{"formula": "CuLaPCl", "sg": "R-3m, #166", "xc": "r2SCAN + SOC", "valence-band spin-splitting energy [meV]": 0.00, "spin-splitting parameter α of the valence band [eV Å]": 0.00, "spin-splitting energy ΔE (CB) [meV]": 0.00, "conduction band spin splitting parameter αc [eV Å]": 0.00}
{"formula": "AuS", "sg": "C2/m, #12", "xc": "r2SCAN + SOC", "valence-band spin-splitting energy [meV]": 0.00, "spin-splitting parameter α of the valence band [eV Å]": 0.00, "spin-splitting energy ΔE (CB) [meV]": 0.00, "conduction band spin splitting parameter αc [eV Å]": 0.00}
{"formula": "PbSrI4", "sg": "P2/m, #10", "xc": "r2SCAN + SOC", "valence-band spin-splitting energy [meV]": 0.00, "spin-splitting parameter α of the valence band [eV Å]": 0.00, "spin-splitting energy ΔE (CB) [meV]": 0.00, "conduction band spin splitting parameter αc [eV Å]": 0.00}
{"formula": "RbPbCl3", "sg": "R-3", "xc": "r2SCAN + SOC", "valence-band spin-splitting energy [meV]": 0.00, "spin-splitting parameter α of the valence band [eV Å]": 0.00, "spin-splitting energy ΔE (CB) [meV]": 0.00, "conduction band spin splitting parameter αc [eV Å]": 0.00}
{"formula": "BPN3H9", "sg": "P2_1/c, #14", "xc": "r2SCAN + SOC", "valence-band spin-splitting energy [meV]": 0.00, "spin-splitting parameter α of the valence band [eV Å]": 0.00, "spin-splitting energy ΔE (CB) [meV]": 0.00, "conduction band spin splitting parameter αc [eV Å]": 0.00}
{"formula": "LaHS", "sg": "P6_3/mmc, #194", "xc": "r2SCAN + SOC", "valence-band spin-splitting energy [meV]": 0.00, "spin-splitting parameter α of the valence band [eV Å]": 0.00, "spin-splitting energy ΔE (CB) [meV]": 0.00, "conduction band spin splitting parameter αc [eV Å]": 0.00}
{"formula": "NaTlHfF6", "sg": "P-31c", "xc": "r2SCAN + SOC", "valence-band spin-splitting energy [meV]": 0.00, "spin-splitting parameter α of the valence band [eV Å]": 0.00, "spin-splitting energy ΔE (CB) [meV]": 0.00, "conduction band spin splitting parameter αc [eV Å]": 0.00}
{"formula": "Sr3Na3SbP2", "sg": "P-62m, #189", "xc": "r2SCAN + SOC", "valence-band spin-splitting energy [meV]": 0.00, "spin-splitting energy ΔE (CB) [meV]": 0.00}
{"formula": "AgCaCl3", "sg": "C2/m, #12", "xc": "r2SCAN + SOC", "valence-band spin-splitting energy [meV]": 0.00, "spin-splitting parameter α of the valence band [eV Å]": 0.00, "spin-splitting energy ΔE (CB) [meV]": 0.00, "conduction band spin splitting parameter αc [eV Å]": 0.00}
{"formula": "C12H22O4Pb", "sg": "P-1, #2", "xc": "r2SCAN + SOC", "valence-band spin-splitting energy [meV]": 0.00, "spin-splitting parameter α of the valence band [eV Å]": 0.00, "spin-splitting energy ΔE (CB) [meV]": 0.00, "conduction band spin splitting parameter αc [eV Å]": 0.00}
{"formula": "W2TlCsO8", "sg": "P-3m1, #164", "xc": "r2SCAN + SOC", "valence-band spin-splitting energy [meV]": 0.00, "spin-splitting parameter α of the valence band [eV Å]": 0.00, "spin-splitting energy ΔE (CB) [meV]": 0.00, "conduction band spin splitting parameter αc [eV Å]": 0.00}
{"formula": "Pb4Rb2O7", "sg": "P-1, #2", "xc": "r2SCAN + SOC", "valence-band spin-splitting energy [meV]": 0.00, "spin-splitting parameter α of the valence band [eV Å]": 0.00, "spin-splitting energy ΔE (CB) [meV]": 0.00, "conduction band spin splitting parameter αc [eV Å]": 0.00}
{"formula": "Zn2YCsCl8", "sg": "R-3, #148", "xc": "r2SCAN + SOC", "valence-band spin-splitting energy [meV]": 0.00, "spin-splitting parameter α of the valence band [eV Å]": 0.00, "spin-splitting energy ΔE (CB) [meV]": 0.00, "conduction band spin splitting parameter αc [eV Å]": 0.00}
{"formula": "TlRbCs2F4", "sg": "P2/m, #10", "xc": "r2SCAN + SOC", "valence-band spin-splitting energy [meV]": 0.00, "spin-splitting parameter α of the valence band [eV Å]": 0.00, "spin-splitting energy ΔE (CB) [meV]": 0.00, "conduction band spin splitting parameter αc [eV Å]": 0.00}
{"formula": "Cs2RbGa9", "sg": "I-4m2", "xc": "r2SCAN + SOC", "valence-band spin-splitting energy [meV]": 30, "spin-splitting energy ΔE (CB) [meV]": 2}
{"formula": "Ca4CeN4", "sg": "C2/m", "xc": "r2SCAN + SOC", "valence-band spin-splitting energy [meV]": 0.00, "spin-splitting parameter α of the valence band [eV Å]": 0.00, "spin-splitting energy ΔE (CB) [meV]": 0.00, "conduction band spin splitting parameter αc [eV Å]": 0.00}
{"formula": "Li2Sn(OH)6·2H2O", "sg": "P21/c", "xc": "r2SCAN + SOC", "valence-band spin-splitting energy [meV]": 0.00, "spin-splitting parameter α of the valence band [eV Å]": 0.00, "spin-splitting energy ΔE (CB) [meV]": 0.00, "conduction band spin splitting parameter αc [eV Å]": 0.00}
{"formula": "Bi2YRb3S6", "sg": "C2/m, #12", "xc": "r2SCAN + SOC", "valence-band spin-splitting energy [meV]": 0.00, "spin-splitting parameter α of the valence band [eV Å]": 0.00, "spin-splitting energy ΔE (CB) [meV]": 0.00, "conduction band spin splitting parameter αc [eV Å]": 0.00}
{"formula": "RbAtBr4", "sg": "C2/c, #15", "xc": "r2SCAN + SOC", "valence-band spin-splitting energy [meV]": 0.00, "spin-splitting parameter α of the valence band [eV Å]": 0.00, "spin-splitting energy ΔE (CB) [meV]": 0.00, "conduction band spin splitting parameter αc [eV Å]": 0.00}
{"formula": "CsAuO", "sg": "I4/mmm", "xc": "r2SCAN + SOC", "valence-band spin-splitting energy [meV]": 0.00, "spin-splitting parameter α of the valence band [eV Å]": 0.00, "spin-splitting energy ΔE (CB) [meV]": 0.00, "conduction band spin splitting parameter αc [eV Å]": 0.00}
{"formula": "VSrOF5", "sg": "Pbcm, #57", "xc": "r2SCAN + SOC", "valence-band spin-splitting energy [meV]": 0.00, "spin-splitting parameter α of the valence band [eV Å]": 0.00, "spin-splitting energy ΔE (CB) [meV]": 0.00, "conduction band spin splitting parameter αc [eV Å]": 0.00}
{"formula": "CsCaP3O9", "sg": "Pnma", "xc": "r2SCAN + SOC", "valence-band spin-splitting energy [meV]": 0.00, "spin-splitting parameter α of the valence band [eV Å]": 0.00, "spin-splitting energy ΔE (CB) [meV]": 0.00, "conduction band spin splitting parameter αc [eV Å]": 0.00}
{"formula": "Y3TaO7", "sg": "P-1", "xc": "r2SCAN + SOC", "valence-band spin-splitting energy [meV]": 0.00, "spin-splitting parameter α of the valence band [eV Å]": 0.00, "spin-splitting energy ΔE (CB) [meV]": 0.00, "conduction band spin splitting parameter αc [eV Å]": 0.00}
{"formula": "Li2ZnBr4", "sg": "Pnma", "xc": "r2SCAN + SOC", "valence-band spin-splitting energy [meV]": 0.00, "spin-splitting parameter α of the valence band [eV Å]": 0.00, "spin-splitting energy ΔE (CB) [meV]": 0.00, "conduction band spin splitting parameter αc [eV Å]": 0.00}